Simulation summary

Q: What does LAK give for MgCdHg2Te4 (space group Pmm2)?
A: The calculated direct gap Eg,dir is 0.708 eV.

Task: estimate the rev-vdW-DF2 result for Ni1 S3 Sn1 (space group R3m).
Answer: E_f -0.39 eV/atom

Q: What does PBE0@PBE give for a nanosheet of Bi3 S6 Sb1?
A: The calculated E_gap is 2.05 eV.

Task: estimate the PET-MAD-S 1.6 (machine-learned potential) result for a sheet of GaSe (+1.6% biaxial strain in its plane).
Answer: softest optical mode frequency at q = 0 (negative if unstable) 53.08 cm⁻¹

Q: What does PET-OMat-S (machine-learned potential) give for C1 N1 Nb1 Ta1 (space group P3m1)?
A: The C44 is 152.3 GPa, the Poisson's ratio νH in the Hill approximation is 0.250, the longitudinal wave speed cL in a polycrystal is 7.028 km/s, the polycrystalline transverse sound velocity is 4.059 km/s and the Debye temperature ΘD from the average sound velocity is 597.3 K.

Task: estimate the HSE06 result for Ge3 Si2 Sn3 (space group P3m1) (remark: doubtful: the k-points may have missed a band edge, or a crossing of bands).
Answer: calculated direct gap Eg,dir 0.560 eV

Q: What does PBE give for zinc-blende CdTe (-2.4% biaxial strain in the (001) plane)?
A: The crystallographic density Dx is 5.599 g/cm³, the average nearest-neighbour interatomic distance is 2.851 Å, the shortest Cd–neighbor distance in the first coordination shell is 2.851 Å, the longest center-to-vertex distance in the Cd coordination polyhedron is 2.851 Å and the out-of-plane strain normal to (001) is 3.046 %.
In the lab, unstrained CdTe (F-43m) shows a density of 5.86 g/cm³ (300 K).

Q: What does HSE06@PBE give for AsPN2Cl4 (space group Cm)?
A: The calculated E_gap is 4.32 eV.

Task: estimate the optB88-vdW result for Hf2 Se6 Ti1 (space group P-3m1).
Answer: E_f -1.32 eV/atom

Q: What does PBE give for macedonite (PbTiO3) (-2.4% biaxial strain in the (001) plane) (remark: doubtful: it relaxed to a cell whose proportions differ from the given one's by over 8%)?
A: The strain energy is 8.831 meV per atom and the average in-plane stress (tensile positive) is -4.255 GPa.

Task: estimate the PBE+D3(BJ) result for Ga3 In1 Te4 (space group P3m1).
Answer: crystallographic density Dx 5.590 g/cm³, average nearest-neighbour interatomic distance 2.627 Å, a-axis lattice constant 4.133 Å, unit-cell edge length c 33.50 Å and average distance from the Te site to its 3 nearest neighbors 2.726 Å

Q: What does LDA give for GeBi3InSe7 (space group P3m1) (remark: doubtful)?
A: The average electron effective mass is 0.16 m₀.